Formula, Symmetry, Case, Method, Remark, Result
Fe5Ag2Pt2Ni, Pmm2, -, HISS, -, computed band gap 0.00 eV
MgCd2S2Te, P3m1, -, PET-MAD-S 1.6 (machine-learned potential), -, elastic constant C44 14.85 GPa; Poisson's ratio (Hill average) 0.350; longitudinal speed of sound in a polycrystal 4.046 km/s; transverse speed of sound in a polycrystal 1.942 km/s; elastic Debye temperature 215.2 K
Ga3AlAs2Sb2 (010), Cm, 10.5 Å thick film, PBEsol, -, ionization energy 4.76 eV
Cs2PdTeSe, Pmc21, -, r2SCAN+D3(BJ), -, hole mass (harmonic mean over directions) 1.893 m_e
BiAlO3, P4mm, "Sb replacing Bi, 1-in-8 replacement", PET-OMat-S (machine-learned potential), -, substitution energy 0.12 eV
stannite Cu2HgSiTe4, I-42m, "S replacing Te, 1-in-16 replacement", HSE06, doubtful: it includes the strain energy of another functional's geometry, substitution energy -0.26 eV
pyrite-type PbO2, -, "Zn replacing Pb, dopant: Zn, 12.5%", optB88-vdW+U, -, net spin moment of the cell 2.074 μB; largest spin moment on one atom 0.222 μB
IrTe5, C2/m, -, PBEsol, -, energy of formation -0.12 eV/atom